1. Ga4Al4Te3SeS4 (P3m1): MS-PBEl (remark: doubtful: it includes the strain energy of another functional's geometry) energy of mixing from GaAlTeS and GaAlSeS in the P3m1 structure 1.210 meV/atom
2. Pd₃CuIn₂(101) (#123), film thickness 9.2 Å: hybrid DFT (HSE06) calculated band gap 0.00 eV
3. Ca₂NiSn₂ (#12), Al replacing Sn (9-fold site), 1 out of 12: DFT (r2SCAN) substitution energy 1.04 eV
4. ScIrGa (#62), Ge replacing Ga, 1 out of 8: DFT-PBEsol density of states within about 0.4 eV of the Fermi level 0.513 states/eV per atom
5. Fr2GeAs2 (Ibam): PET-MAD-S 1.6 (machine-learned potential) lowest optical phonon at the zone centre (negative if imaginary) 30.56 cm⁻¹
6. IrRhZnSi(110) (#216), film thickness 4.2 Å: HSEsol work function 4.95 eV
7. TiTa₆Nb₂(112̄0) (#164), film thickness 9.2 Å: hybrid DFT (HSE06) (remark: doubtful) density of states within about 0.2 eV of the Fermi level 0.989 states/eV per atom
8. ZrTiAs(100) (#139), film thickness 3.7 Å: r²SCAN+SOC work function 3.68 eV
9. Ge₂CSn₃Si₂ (#8): hybrid DFT (HSE06) (remark: doubtful) mean electron effective mass 0.11 electron masses
10. NaMnSi₂O₆ clinopyroxene: BLYP net magnetic moment 0.40 μB per atom
11. HfTaS₂Se₂, 2D sheet: DFT (r2SCAN) work function 5.04 eV
12. Al₂MnWO₈ (#65), neutral O vacancy defect (next to 1 Al, 1 Mn and 1 W), 48-atom supercell, elemental reference states: r²SCAN+rVV10 formation energy 3.50 eV